First-principles data

At the r2SCAN level, a calcium-on-yttrium substitution (Ca_Y) (6-fold site) in YNi₃Ga₂ (#191) (1/6 substitution) shows an energy of substitution of 0.47 eV.
At the LDA level, Zr₂SiGeO₈ (#119) shows a V/N of 11.1 Å³ per atom.
According to r2SCAN, MgZn4S4Te (R3m) has a lattice constant a of 3.957 angstrom and a lattice constant c of 48.46 angstrom.
According to r2SCAN, Sr₂ZnAl₃ (#8) has a lattice constant a of 11.14 angstrom, a length of lattice vector b of 4.717 angstrom and a lattice constant c of 7.866 angstrom.
At the PBEsol level, BaYLiSe₃ (#11) (remark: doubtful) shows an orientationally averaged effective hole mass (harmonic average) of 0.804 m0.
At the r2SCAN level, a Sn₆SSe₅(010) slab (#12) (d_slab = 12.6 Å) shows an ionization energy of 4.61 eV.
According to optB88-vdW, a neutral vacancy on the yttrium sublattice (V_Y) (6-fold site) in YNi₂Al₃ (#191) (calculated in a cell of 36 atoms) has a density of states within about 0.4 eV of the Fermi energy of 0.459 states/eV per atom.
According to r2SCAN+D3(BJ)-ATM, CaRu₂Ga₅ (#12) has a density of states within about 0.4 eV of the Fermi energy of 0.427 states/eV per atom.
At the r2SCAN level, an Y₂Cr₂C₃(010) slab (#12) (d_slab = 8.4 Å) shows a density of states within about 0.2 eV of the Fermi energy of 0.556 states/eV per atom.
At the SOGGA level, a MgNi₃(0001) slab (#194) (d_slab = 6.2 Å) shows a density of states within about 0.2 eV of the Fermi energy of 1.333 states/eV per atom, a spin polarization around the Fermi energy of -69.89 % and a largest local magnetic moment (spin contribution) of 0.578 μB.
At the SCAN level, BaSbAsP (#8) (remark: doubtful: it includes the strain energy of another functional's geometry) shows an enthalpy of formation of -0.66 eV/atom.
At the PBEsol level, a neutral vacancy on the lead sublattice (V_Pb) (site 2 of 2) in Mg₂Pb₃S₅ (#12) (40 atoms per supercell, pure elements as reference) shows a formation enthalpy of 1.96 eV.